Computed values

* Ca3AsP (R-3, #148): the Wannier-Mott model (on r2SCAN's masses and permittivity) Eb (Wannier-Mott) 0.060 eV, exciton Bohr radius (Wannier-Mott model) 18.3 angstrom
* NaKH2 (R-3m, #166): the Wannier-Mott model (on r2SCAN's masses and permittivity) Eb (Wannier-Mott) 0.754 eV, exciton Bohr radius (Wannier-Mott model) 3.5 angstrom
* Mg7Sr2As6 (R-3, #148): the Wannier-Mott model (on r2SCAN's masses and permittivity) Eb (Wannier-Mott) 0.023 eV, exciton Bohr radius (Wannier-Mott model) 40.0 angstrom
* ScSeI (Pmmn, #59): the Wannier-Mott model (on r2SCAN's masses and permittivity) Eb (Wannier-Mott) 0.091 eV, exciton Bohr radius (Wannier-Mott model) 12.4 angstrom
* HfLiON (Pmmn, #59): the Wannier-Mott model (on r2SCAN's masses and permittivity) Eb (Wannier-Mott) 0.123 eV, exciton Bohr radius (Wannier-Mott model) 10.7 angstrom
* TaAg2KS4 (I-42m, #121): the Wannier-Mott model (on r2SCAN's masses and permittivity) Eb (Wannier-Mott) 0.094 eV, exciton Bohr radius (Wannier-Mott model) 12.3 angstrom
* antifluorite Rb2S (Fm-3m, #225): the Wannier-Mott model (on r2SCAN's masses and permittivity) Eb (Wannier-Mott) 0.538 eV, exciton Bohr radius (Wannier-Mott model) 4.5 angstrom
* Ge2ON2 (Cmc21, #36): the Wannier-Mott model (on r2SCAN's masses and permittivity) Eb (Wannier-Mott) 0.291 eV, exciton Bohr radius (Wannier-Mott model) 6.4 angstrom